[DLPNO-CCSD(T)/CBS//B3LYP-D4 plus ωB97M-V/SMD solvation with no outer waters] aqueous equilibrium [AsO2(OH)2]⁻ + C6H6O2 ⇌ [As(C6H4O2)(OH)4]⁻, ligand, in any protonation state: catecholate (remark: not checked against measurements, and ωB97M-V/SMD's mean absolute error on binding constants is 8.1 log units): logarithm of the equilibrium constant (log_10 K) at 25 °C = -5.3
[ωB97M-V/SMD//B3LYP-D4 with no outer waters] [TaO(OH)₃(H₂O)₂](aq) + C₃H₇NO₂(aq) = [Ta(C₃H₇NO₂)(OH)₅](aq) + H₂O, ligand, in any protonation state: β-alaninate (remark: not checked against measurements, and ωB97M-V/SMD's mean absolute error on binding constants is 8.1 log units): logarithm of the equilibrium constant (log_10 K) at 25 °C = 4.8, standard Gibbs free energy of reaction at 25 °C = -27.3 kJ/mol
[ωB97M-V/SMD//B3LYP-D4 with no outer waters] [Sn(OH)₄(H₂O)₂](aq) + H₂O₂(aq) = [Sn(HO₂)(OH)₃(H₂O)₂](aq) + H₂O, ligand, in any protonation state: peroxide (remark: not checked against measurements, and ωB97M-V/SMD's mean absolute error on binding constants is 8.1 log units): logarithm of the equilibrium constant (log_10 K) at 25 °C = -1.3, standard Gibbs free energy of reaction at 25 °C = 7.2 kJ/mol
[LC-ωPBE-D3(BJ)/SMD//B3LYP-D4 with no outer waters] ligand-exchange equilibrium [MoOF(OH)₃]⁻ + HF ⇌ [MoOF₂(OH)₂]⁻ + H₂O in water (remark: not checked against measurements, and ωB97M-V/SMD's mean absolute error on binding constants is 8.1 log units): logarithm of the equilibrium constant (log_10 K) at 25 °C = 7.5
[PBE0-D3(BJ)/SMD//B3LYP-D4 with 12 explicit outer waters] the aqueous equilibrium [GeF5(OH)]²⁻ + HF ⇌ [GeF6]²⁻ + H2O (remark: not checked against measurements, and ωB97M-V/SMD's mean absolute error on binding constants is 1.8 log units): logarithm of the equilibrium constant (log_10 K) at 25 °C = 4.1
[ωB97M-V/C-PCM//B3LYP-D4 with no outer waters] [WO₄]²⁻(aq) + H₂O₂(aq) ⇌ [WO₃(O₂)]²⁻(aq) + H₂O, ligand, in any protonation state: peroxide (remark: not checked against measurements, and ωB97M-V/SMD's mean absolute error on binding constants is 8.1 log units): logarithm of the equilibrium constant (log_10 K) at 25 °C = 4.1
[DLPNO-CCSD(T)/CBS//B3LYP-D4 plus ωB97M-V/SMD solvation with no outer waters] ligand substitution in aqueous medium ([TaO(OH)₃(H₂O)₂] + C₄H₆O₆ ⇄ [Ta(C₄H₄O₆)(OH)₃(H₂O)] + 2 H₂O), ligand, in any protonation state: L-tartrate (remark: not checked against measurements, and ωB97M-V/SMD's mean absolute error on binding constants is 8.1 log units): logarithm of the equilibrium constant (log_10 K) at 25 °C = 9.2
[r²SCAN-D4/SMD//B3LYP-D4 with 12 explicit outer waters] ligand-exchange equilibrium [MoO(O₂)₂(OH)(H₂O)]⁻ + H₂O₂ ⇌ [MoO(HO₂)(O₂)₂(H₂O)]⁻ + H₂O in water, ligand, in any protonation state: peroxide (remark: not checked against measurements, and ωB97M-V/SMD's mean absolute error on binding constants is 1.8 log units): logarithm of the equilibrium constant (log_10 K) at 25 °C = 2.7
[ωB97M-V/SMD//B3LYP-D4 with 12 explicit outer waters plus a DLPNO-CCSD(T) correction found without them] ligand-exchange equilibrium [NbOF₂(OH)₂(H₂O)]⁻ + HF ⇌ [NbOF₃(OH)(H₂O)]⁻ + H₂O in water (remark: not checked against measurements, and ωB97M-V/SMD's mean absolute error on binding constants is 1.8 log units): logarithm of the equilibrium constant (log_10 K) at 25 °C = 4.2
[ωB97M-V/SMD//B3LYP-D4 with 12 explicit outer waters plus a DLPNO-CCSD(T) correction found without them] ligand-exchange equilibrium [WO₂F₂(OH)(H₂O)]⁻ + HF ⇌ [WO₂F₃(H₂O)]⁻ + H₂O in water (remark: not checked against measurements, and ωB97M-V/SMD's mean absolute error on binding constants is 1.8 log units): logarithm of the equilibrium constant (log_10 K) at 25 °C = 1.6
[PBE0-D3(BJ)/SMD//B3LYP-D4 with no outer waters] the aqueous equilibrium [Hf(OH)6]²⁻ + HF ⇌ [HfF(OH)5]²⁻ + H2O (remark: not checked against measurements, and ωB97M-V/SMD's mean absolute error on binding constants is 8.1 log units): logarithm of the equilibrium constant (log_10 K) at 25 °C = 13.9
[r²SCAN-D4/SMD//B3LYP-D4 with no outer waters] [Hf(O₂)(OH)₄(H₂O)]²⁻(aq) + H₂O₂(aq) ⇌ [Hf(HO₂)(O₂)(OH)₃(H₂O)]²⁻(aq) + H₂O, ligand, in any protonation state: peroxide (remark: not checked against measurements, and ωB97M-V/SMD's mean absolute error on binding constants is 8.1 log units): logarithm of the equilibrium constant (log_10 K) at 25 °C = 3.7